Calculations on B1 MgSe with r²SCAN yield an electron effective mass m* of 0.31 m_e.
With r2SCAN+rVV10, we obtain for ScRbSiSe4 in P21/m an electron effective mass m* of 1.30 m_e.
With r²SCAN, we obtain for RuGd2LiO6 in P21/c an electron effective mass m* of 4.00 m_e.
With r2SCAN+U, we obtain for NiNa2O2 in Cmc21 an electron effective mass m* of 2.30 m_e.
Calculations on C10H9FN2O4 in P-1 with r2SCAN+rVV10 yield an electron effective mass m* of 8.10 m_e.
With r²SCAN, we obtain for Gd5As2O10Br in C2/m an electron effective mass m* of 2.40 m_e.
With r²SCAN, we obtain for OsYLi4O6 in C2 an electron effective mass m* of 8.40 m_e.
With r2SCAN+rVV10, we obtain for ThCl4 in I41/amd an electron effective mass m* of 17.00 m_e.
Calculations on HgLi2P4O12 in P21/c with r²SCAN yield an electron effective mass m* of 1.10 m_e.
With r²SCAN, we obtain for Tc2O3F2 in P-1 an electron effective mass m* of 1.50 m_e.
Calculations on Rb3NpS4 in P2/c with r2SCAN+rVV10 yield an electron effective mass m* of 4.40 m_e.
Calculations on C14H30CoN2O16 in P-1 with r2SCAN+U+rVV10 yield an electron effective mass m* of 13.00 m_e.
Calculations on AuK5P2 in P63/mmc with r2SCAN+rVV10 yield an electron effective mass m* of 0.33 m_e.
With r2SCAN+rVV10, we obtain for LuOCl in R-3m an electron effective mass m* of 1.40 m_e.
Calculations on InMn2O5 in Pbam with r2SCAN+U yield an electron effective mass m* of 1.90 m_e.
Calculations on Al5LiS8 in F-43m with r²SCAN yield an electron effective mass m* of 0.42 m_e.
With r²SCAN, we obtain for RbK3N4O12 in R32 an electron effective mass m* of 2.20 m_e.
With r²SCAN, we obtain for SrCe2PN5 in I4/mcm an electron effective mass m* of 9.80 m_e.
Calculations on Co2Ti3SbP6O24 in P1 with r2SCAN+U yield an electron effective mass m* of 37.00 m_e.
Calculations on MgInIO6 in P-31c with r²SCAN yield an electron effective mass m* of 0.38 m_e.
Calculations on Rb3HSe2O8 in C2/m with r²SCAN yield an electron effective mass m* of 0.58 m_e.
Calculations on BeRhKH6 in P312 with r²SCAN yield an electron effective mass m* of 0.81 m_e.
Calculations on C16H18ClN3O in P-1 with r2SCAN+rVV10 yield an electron effective mass m* of 5.40 m_e.
With r²SCAN, we obtain for α-V2Pb3O8 an electron effective mass m* of 2.30 m_e.